Computed values

Crystal	Symmetry	System	Method	Remark	Result
Al(CH3)3I* + ZrI3* → Al(CH3)2I* + Zr(CH3)I3* over Al-terminated ZrAl3(110) in the D0_23 structure	-	-	harmonic transition-state theory on optB88-vdW//rev-vdW-DF2	the same calculation in rev-vdW-DF2 missed its lab check on barriers; an adsorbate has partly split; the saddle is only one stage's, and another may be higher; the barrier may be too low, as DFT didn't follow the whole path; DFT didn't follow the whole path	log10 of the forward reaction rate per site in s⁻¹ at unit coverages and 200 °C 7.5; log10 of the forward reaction rate per site in s⁻¹ at unit coverages and 300 °C 8.1; log10 of the forward reaction rate per site in s⁻¹ at unit coverages and 400 °C 8.5
HF2⁻-induced cleavage of the Si-C bond of Si(OH)3-C6H5 in water (cluster model of an as-deposited or plasma-treated low-k film)	-	associative pathway, 3 additional explicit waters, etchant concentration 1 mol/L	ωB97M-V/SMD//B3LYP-D4	this method missed its lab check; the change with temperature is unreliable	Gibbs energy of activation at 80 °C taken as the largest increase from the reactants or any preceding minimum 126.3 kJ/mol; per-bond log10 TST rate (rate in s⁻¹) for 1 M etchant at T = 80 °C -5.8
pristine Al(111) slab	-	band of the antisymmetric C-H stretch of CH3 bonded to N (4 modes per cell) at the reacting site after the step SiMe3* → SiMe2* + Me* (earlier: SiMe3(NMe2) dissociates at its bond to NMe2), simulation cell of 1.1 nm²	PBEsol	the product may have lower forms	average bond length for the stretching mode 1.107 angstrom
a-In–Ga–Zn–O with cation ratio In:Ga:Zn = 1:1:2	-	Zn atom (bonded to 5 O; to 4 O without the defect; 2.62 Å from the defect) at interstitial H (charge -1; as a hydroxyl; nearest metals Zn at 2.5 Å, Zn at 2.6 Å, Zn at 2.6 Å, Zn at 2.6 Å and In at 2.7 Å)	r2SCAN	such values missed their lab check; a learned potential made the glass; it may ionize in a larger cell; metals trap two of the electrons, and in HSE06 such forms are almost never as stable as charge +1; includes a lasting rearrangement of the glass	C_Q (e²qQ/h) of ⁶⁷Zn 16.2 MHz; electric-field-gradient (EFG) asymmetry η 0.30
H_i in a-In-Ga-Sn-O (In:Ga:Sn = 4:1:1)	-	averaged across sites	HSE06 (relaxed in HSE06) + transition-state theory with r2SCAN prefactors	a learned potential made the glass; not checked against measurements; in r2SCAN it would probably ionise first at most sites	log10(k/s⁻¹) of the lowest-barrier metal-to-metal H hop at 100 °C, q = -1 2.1; log10(k/s⁻¹) of the lowest-barrier metal-to-metal H hop at 250 °C, q = -1 5.3; log10(k/s⁻¹) of the lowest-barrier metal-to-metal H hop at 400 °C, q = -1 7.1
Rh(C2H4)2(acac) + H2S → RhH(C2H4)2(acac)(SH) (gas phase, oxidative addition)	-	acac: acetylacetonate	PW6B95-D3(BJ)//ωB97X-D3(BJ)	the same calculation in ωB97M-V missed its lab check on activation energies	activation enthalpy at 298 K relative to the separated reactants on the singlet surface 68.3 kJ/mol
c-BN	-	missing nitrogen atom, spin state with total moment 0 μB for defect charge +3 and 1 μB for defect charge +2	DD-r2SCAN	-	E(3+/2+) - E_VBM 0.88 eV; E_CBM - E(3+/2+) 5.80 eV
the reaction 5 TiI4(g) + 4 SiCl4(g) + 18 H2(g) → Ti5Si4(s) + 16 HCl(g) + 20 HI(g)	-	-	ωB97M(2) with measured sublimation enthalpies and rev-vdW-DF2's formation energy of the solid	the same calculation in ωB97M-V missed its lab check	reaction enthalpy ΔH at T = 298 K 25.38 eV
hydroxylated α-Al2O3(1-102), with 4.1 terminal OH and 4.1 bridging OH per nm²	-	S atom (bonded to H and C, and to Al of the surface; accepting an H bond from O, donating an H bond to O) of intact adsorbed EtSH, coverage 0.82 per nm²	PBEsol ΔSCF on r2SCAN+rVV10 geometries	not checked against measurements; at best metastable, as a reacted form is lower	S 2p3/2 BE shift from S bonded to H and C in ethyl mercaptan vapor -1.41 eV
rhombohedral Sb2Te3	R-3m	antimony-site potassium	DD-RSH-CAM	-	minimum K–Te interatomic distance in charge state -2 3.28 angstrom; distance of the K atom from the lattice site, charge -2 0.07 angstrom
GaN(10-10) surface with one NH2 bonded to each topmost Ga atom and one H to each topmost N atom	-	reaction N-GaCl2* + NH3 → N-GaCl(NH2)* + HCl (co-reactant's ligand exchange; following N-H* + GaCl3 → N-GaCl2* + HCl; the grafted Ga is bonded to one N and one NH2 of the surface), simulation cell of area 0.99 nm²	rev-vdW-DF2//r2SCAN+rVV10	r2SCAN+rVV10 missed its lab check on barriers; a higher saddle may lie on the way	transition-state energy above the adsorbed reactants 0.71 eV; transition-state energy relative to the separated reactants 0.28 eV; reverse energy barrier from the product state before desorption 0.75 eV; overall energy barrier including desorption (largest rise from any state to a subsequent one) 1.49 eV
Ir(111) surface under thermal ALD of Ir with IrH(PF3)4, O2 and NH3 supplied in turn	-	doses: 10 Pa for 2 s then 100 Pa for 10 s then 100 Pa for 10 s, with 5 s purges	a mean-field microkinetic model on r2SCAN+rVV10//rev-vdW-DF2 (worse than guessing on published processes)	this model missed its lab check; self-limited growth; the precursor alone deposits more if its residues can form a compound; growth that counts as self-limited may still rise with the dose	net Ir GPC at 400 °C 0.48 atoms/nm²